rev-vdW-DF2 run on C atom adsorbed on Rh(211) at an O precoverage of 19.7 nm⁻², simulation cell of 1.07 nm² in the surface plane (remark: this method missed its lab check on clean surfaces; the surface itself rearranges; the layer rearranges into a higher form than its reference, and a lower one may exist; an adsorbed state may be short-lived; may include a further rebuilding of the surface) finished: energy of formation from CH4(g) and H2(g) = 2.54 eV, weakening of adsorption relative to the clean surface (positive if weaker) = 1.61 eV
RPBE//rev-vdW-DF2 run on surface-bound SiCl2CH2CHCH2 on silicon-terminated CoSi2(111) (remark: the same calculation in rev-vdW-DF2 missed its lab check) finished: ΔE_form (ref. CH4(g), SiH4(g), HCl(g), H2(g)) = 1.73 eV
rev-vdW-DF2 run on CH3CH2CHC on Ru(0001) (remark: this method missed its lab check) finished: energy of formation from CH4(g) and H2(g) = 2.25 eV
rev-vdW-DF2 run on N(CH3)2 on the Si-terminated (021) facet of TiSi2 in the C49 structure (axis convention a < c < b) (remark: this method missed its lab check) finished: formation energy relative to CH4(g), NH3(g) and H2(g) = 0.66 eV
RPBE//rev-vdW-DF2 run on Mo(HI)(NH)I2 adsorbed on the Mo/N-terminated (001) surface of β-Mo2N (remark: the same calculation in rev-vdW-DF2 missed its lab check; a bond is so stretched that an adsorbate may be little more than its pieces; the program warned about an electronic state; some starts fell apart, so it may be short-lived) finished: E_f (vs. Mo(s), HI(g), NH3(g), H2(g)) = -2.31 eV
RPBE//rev-vdW-DF2 run on NiI/NiSi(111) with mixed Ni/Si termination (remark: the same calculation in rev-vdW-DF2 missed its lab check) finished: formation energy E_f with respect to solid nickel and gaseous HI and H2 = -1.95 eV
HISS run on interstitial O atom in the vicinity of the a-SiO2/a-InGaZnO4 interface, 3.2 Å into the amorphous InGaZnO4 from interface 2, bonded to 2 In + 1 O at charge +1, bonded to 3 In + 1 Zn at charge -2, Fermi level at the VBM of amorphous InGaZnO4, against O2 molecules (remark: one site in one model; includes a wider rearrangement of the stack; not checked against measurements) finished: E_f (q = +1) = -1.53 eV, E_f (q = 0) = 0.52 eV
DFT (r2SCAN) run on substitutional F at the O site in low-density amorphous InGaZnO4 (ρ = 5.53 g/cm³), O site, original bond lengths Zn–O 1.82 Å, Ga–O 1.90 Å, In–O 2.21 and 2.49 Å, EF at the CBM, referenced to ½F2 and ½O2 (remark: a learned potential made the glass; not checked against measurements; one site in one model; includes a lasting rearrangement of the glass) finished: E_f (q = -1) = 1.17 eV
hybrid DFT (HSE06) run on interstitial H atom in the vicinity of the a-Al2O3/a-InGaZnO4 interface, depth of 1.7 Å in amorphous InGaZnO4 from interface 1, 1 O neighbor(s) in charge state +1, 2 In neighbor(s) in charge state -1, EF = E_VBM of a-InGaZnO4, referenced to molecular H2 (remark: one site in one model; its depth differs with its charge; not checked against measurements) finished: E_f (q = -1) = 3.08 eV
optB88-vdW//rev-vdW-DF2 run on H adsorbed on the Si-terminated (112) surface of tetragonal MoSi2 with 14.5 preadsorbed F atoms per nm², simulation cell of 1.24 nm² in the surface plane (remark: the same calculation in rev-vdW-DF2 missed its lab check on clean surfaces; the surface itself rearranges; the layer has a lower arrangement that the search missed; may include a further rebuilding of the surface) finished: energy of formation from H2(g) = -0.21 eV, weakening of adsorption relative to the clean surface (positive if weaker) = 0.32 eV
rev-vdW-DF2 run on SiCl3 adsorbed on Si-terminated NbSi2(10-12) (remark: this method missed its lab check) finished: formation energy relative to HCl(g), SiH4(g) and H2(g) = -3.30 eV
RPBE//rev-vdW-DF2 run on atomic H adsorbed on Al/Ni-terminated NiAl(110) precovered with 7.5 Cl per nm², 0.94 nm² cell (remark: the same calculation in rev-vdW-DF2 missed its lab check on clean surfaces) finished: energy of formation from H2(g) = -0.20 eV, weakening of adsorption relative to the clean surface (positive if weaker) = -0.03 eV
DFT (r2SCAN) run on nitrogen-on-oxygen substitutional defect in amorphous indium-gallium-zinc oxide (In:Ga:Zn molar ratio of 3:1:2), relative to half a molecule each of N2 and O2, electron chemical potential at the CBM, O site with original nearest neighbours Zn at 1.93, 1.94 Å and In at 2.05 Å (remark: a learned potential made the glass; not checked against measurements, and a related check on crystals missed; a single hole may be bound too weakly; one site in one model) finished: E_f (q = 0) = 4.53 eV
hybrid DFT (HSE06) run on an O vacancy near the interface of amorphous Al2O3 on amorphous SiO2, 1.2 Å into the amorphous Al2O3 from interface 2, at a site bonded to 2 Al, Fermi level at the VBM of amorphous Al2O3, against O2 molecules (remark: one site in one model; includes a wider rearrangement of the stack; not converged with the cell's size; a lower structure may be missing; not checked against measurements) finished: E_f (q = +2) = 0.31 eV
r2SCAN+rVV10//rev-vdW-DF2 run on COH on Ir(211) (remark: the same calculation in rev-vdW-DF2 missed its lab check) finished: formation energy relative to CH4(g), H2O(g) and H2(g) = 0.70 eV
DFT (r2SCAN) run on substitutional nitrogen impurity (N_O) in amorphous In2O3, O site, d(In–O) = 2.04, 2.05, 2.10 Å in the defect-free cell, EF = E_CBM, chemical potentials from ½N2 and ½O2 (remark: a learned potential made the glass; not checked against measurements, and a related check on crystals missed; one site in one model; may include the glass's own relaxation) finished: E_f (q = +1) = 4.15 eV, E_f (q = -1) = 4.37 eV